First-principles data

HSE06 hybrid DFT run on Pt3Cu, (110) slab, thickness ≈ 10 Å, indexed as {100} in the underlying cubic cell, Pd substituted for the outermost Pt finished: average DOS within approximately ±0.2 eV of the Fermi level = 0.806 states/eV per atom
DFT (PBEsol) run on tetragonal Pd2CuIn (I4/mmm, No. 139) finished: C13 = 147.6 GPa, C33 = 200.2 GPa, C44 = 80.20 GPa, Poisson's ratio (Hill) = 0.353, longitudinal sound velocity vl (polycrystalline) = 4.645 km s⁻¹, transverse elastic wave velocity in the polycrystal = 2.213 km s⁻¹
N12 run on tetragonal V2MoCr (P4/mmm, No. 123), neutral vanadium-on-Mo antisite defect, 32-atom supercell finished: average DOS within approximately ±0.4 eV of the Fermi level = 1.026 states/eV per atom
SCAN run on orthorhombic ordered Ga0.25Al0.75P0.25As0.75 (Pmm2, No. 25) finished: calculated maximum bandgap in the neighbourhood of the Fermi energy = 1.656 eV, calculated HOMO-LUMO gap = 1.656 eV
r2SCAN meta-GGA run on cubic BeZn3Te4 (P-43m, No. 215) finished: Hill-averaged shear modulus GH = 29.15 GPa, E_VRH = 73.85 GPa, C11 = 78.96 GPa, C12 = 39.70 GPa, C44 = 37.99 GPa, Poisson's ratio (Hill) = 0.267
r2SCAN+D3(BJ) run on orthorhombic K2Te3 (Pnma, No. 62) finished: calculated maximum bandgap in the neighbourhood of the Fermi energy = 0.861 eV, calculated HOMO-LUMO gap = 0.861 eV
rVV10 run on monoclinic ordered TaWSe3.5Te0.5 (Pm, No. 6) finished: enthalpy of formation = -0.5 eV per atom
vdW-DF3-opt1 run on orthorhombic Hf2ZrRu3Co3Al3 (Imm2, No. 44) finished: volume per atom = 14 A^3/atom
HISS run on Ti2Pd2In (P4/mbm) finished: average DOS within approximately ±0.2 eV of the Fermi level = 0.367 states/eV per atom
rev-vdW-DF2 run on tetragonal Bi7SbO4S8 (I4mm, No. 107) finished: enthalpy of formation = -0.8 eV per atom
r2SCAN meta-GGA run on HfAuIn (P-6m2), (11-20) surface, 7.0 Å film finished: surface formation energy = 1.4 J/m²
DFT (PBEsol) run on ZrRuSb (F-43m), (110) surface, 19.9 Å film finished: average DOS within approximately ±0.2 eV of the Fermi level = 1.203 states/eV per atom
DFT-LDA run on PbO2 (Pnma), S substituting for O (4-fold site), 12.5% S (remark: doubtful: the average over energy may be far from the value at the Fermi level itself, and can even change the other way) finished: average DOS within approximately ±0.4 eV of the Fermi level = 0.172 states/eV per atom
DFT (PBEsol) run on tetragonal V4Rh4Co (I4/mmm, No. 139), (001)-oriented surface, t_film = 7.3 Å finished: surface formation energy = 3.0 J/m²
HSE06 hybrid DFT run on tetragonal MnRh2Sb (I4/mmm, No. 139), (100)-oriented surface, t_film = 8.2 Å finished: net magnetization = 1.2 μ_B/atom
vdW-DF2 run on monoclinic Ga2Al4N3P3 (Cm, No. 8), Fe substitutional on Ga (FeGa) (4-fold site), 1 out of 4 (remark: doubtful: it includes the strain energy of another functional's geometry) finished: substitutional energy = 1.2 eV